Simulation summary

[HSE06] Nb₃Pd₂ [I4/mmm, No. 139], neutral B in an interstitial position (Bᵢ), Pd-rich environment, 25 atoms per supercell (remark: doubtful: it includes the strain energy of another functional's geometry): formation energy E_f = 0.4 eV
[PBEsol] CoNiRu [I4mm, No. 107], Zn substituting for Ni (Zn(Ni)), on 1 of 9 sublattice sites: lattice parameter along the a axis = 2.557 Å, unit-cell edge length c = 10.52 Å, avg. dopant–NN distance (12 neighbors) = 2.566 Å, change in average atomic volume = 0.812 %
[r2SCAN] Al₆Co₃RhRu₂ [P1, No. 1], Ga substituting for Co (Ga(Co)) (site 1 of 3), on 1 of 9 sublattice sites (remark: doubtful: the cells may be in different spin or electronic states, so their differences needn't come from the stated change): density of states N(E) averaged over approximately E_F ± 0.4 eV = 0.267 states/eV per atom
[PET-MAD-S 1.6 (machine-learned potential)] AlY₃ [Pm3̄m, No. 221]: formation energy = -0.2 eV per atom
[vdW-DF-C09] Pd₂Pt₅Sc [I4/mmm, No. 139], neutral Pt on the Pd site (Pt(Pd)), periodic cell with 32 atoms: density of states N(E) averaged over approximately E_F ± 0.4 eV = 0.906 states/eV per atom
[TM] Fr2ScTlBr6 [Fm-3m], neutral Tl interstitial, 30-atom cell (remark: doubtful: the run may have ended in a false, metastable or unconverged electronic or spin state): total magnetic moment per cell = 0.320 Bohr magnetons
[r2SCAN] (101̄0)-oriented IrV₃Zr₂ surface [P6₃/mmc, No. 194], 13.3 Å thick: work function Φ = 3.6 eV
[r2SCAN] AlGa₄InSb₆ [Cm, No. 8], neutral vacant Sb site (Va(Sb)) (site 1 of 4), vs. pure elements, 36 atoms/cell (remark: doubtful): formation energy E_f = 2.7 eV